Calculated properties

Crystal & Space group & Theory & Remark & Highest zone-center phonon [cm-1] \\
\hline
W3Ni2 & C2/m & HSE06 & without LO-TO splitting & 268 \\